monoclinic SnGe9Si2 [Cm, No. 8], neutral Ge vacancy (VGe) (site 5 of 9), cell size N_atoms = 36
functional: HSE06
calculated HOMO-LUMO energy gap ΔE_HL: 0.000 eV

Ru3Ir [P63/mmc], (0001) surface, 8.6 Å film
functional: r²SCAN
average nearest-neighbor distance ⟨d_NN⟩: 2.597 Å
film thickness measured between the outermost atomic centers: 6.311 Å
shortest interatomic distance: 2.590 Å

Ti2Ru [Cmcm]
functional: r²SCAN
electronic density of states near the Fermi level (within about 0.2 eV): 0.728 states/eV per atom

rhombohedral TiNbMo4Ru2 [R-3m, No. 166], (10-10) surface, d_slab = 5.1 Å
functional: HSE06
remark: doubtful: it includes the strain energy of another functional's geometry
specific surface energy: 2.46 J/m^2

Ag2In2Te3S [C2]
functional: r²SCAN
average electron effective mass: 0.07 m₀

MnFeCo3Ni3 [Pmmm], Cr substituting for Mn, 1 in 4
functional: r²SCAN
remark: doubtful: the cells may differ in a second way, such as a distortion that only some of them made, so their differences needn't come from the stated change
lattice parameter a: 3.586 Å
unit cell dimension b: 3.665 Å
c lattice constant: 6.777 Å
mean dopant–neighbour distance over the 12 closest atoms: 2.503 Å
relative change in volume per atom: -0.496 %

tetragonal PdGaAl [I4mm, No. 107], (100) surface, d_slab = 5.0 Å
functional: HISS
remark: doubtful: it includes the strain energy of another functional's geometry
specific surface energy: 1.30 J/m^2

tetragonal Hf3Zr2C2N3 [I4mm, No. 107], (110) surface, d_slab = 4.6 Å
functional: SOGGA
electronic density of states near the Fermi level (within about 0.2 eV): 0.417 states/eV per atom

hexagonal Hf3Ti3GeSi2 [P-62m, No. 189], (10-10) surface, d_slab = 12.1 Å
functional: PBEsol
electronic density of states near the Fermi level (within about 0.2 eV): 0.894 states/eV per atom

rhombohedral Mg3TiTa3N8 [R-3m, No. 166]
functional: vdW-DF2
electronic density of states near the Fermi level (within about 0.4 eV): 0.179 states/eV per atom

monoclinic HgGeSe [P21/m, No. 11], (010) surface, d_slab = 9.9 Å
functional: LDA
electron affinity: 4.49 eV

SrCO3 [Imm2], neutral O vacancy (4-fold site), 30-atom cell, from the pure elements
functional: PBEsol
formation energy: 4.74 eV

Pt4Ni5, (100)-oriented film, approximately 8 Å thick, {110} in cubic notation, with cobalt replacing the outermost nickel
functional: HSE06
remark: doubtful: the cells may be in different spin or electronic states, so their differences needn't come from the stated change
E_vac − E_F: 4.53 eV

tetragonal Ti6C2N [P42/mnm, No. 136], (100) surface, d_slab = 5.0 Å
functional: HISS
electronic density of states near the Fermi level (within about 0.2 eV): 0.465 states/eV per atom

chalcopyrite ZnSnAs2 [I-42d], Te substituting for Zn, 1 in 8
functional: r²SCAN
remark: doubtful
substitutional energy: 3.65 eV

tetragonal WCo3 [I4/mmm, No. 139], (100) surface, d_slab = 3.6 Å
functional: PBEsol
E_vac − E_F: 4.75 eV

hexagonal Mg2Sc3Ni3 [P63/mcm, No. 193], Co on the Ni site (CoNi), 1 in every 12 substituted
functional: HSE12s
electronic density of states near the Fermi level (within about 0.4 eV): 0.621 states/eV per atom

tetragonal K2PtH4 [P42/mnm, No. 136], (100) surface, d_slab = 11.1 Å
functional: TM
remark: doubtful: it includes the strain energy of another functional's geometry
specific surface energy: 0.27 J/m^2

orthorhombic LiGdO2 [Pnma, No. 62], (001) surface, d_slab = 7.9 Å
functional: PBEsol
maximum atom-resolved spin moment: 6.779 μB

Zr2InN MAX phase
functional: AM05
electronic density of states near the Fermi level (within about 0.4 eV): 0.397 states/eV per atom

Ag2In2Se3Te [C2], Zn substituting for In, 1 in 8
functional: PET-OMat-S (machine-learned potential)
substitutional energy: 0.25 eV

monoclinic BaAu3Si [C2/m, No. 12]
functional: HSE06
electronic density of states near the Fermi level (within about 0.4 eV): 0.382 states/eV per atom

tetragonal FePdNi [I4mm, No. 107], neutral Fe vacancy (VFe), 27-atom simulation cell, with respect to the elemental phases
functional: r²SCAN
formation energy: 1.64 eV

rhombohedral ordered Mg0.4Zn0.6S0.8Te0.2 [R3m, No. 160], (11-20) surface, d_slab = 3.9 Å
functional: HSE06
calculated band gap: 3.44 eV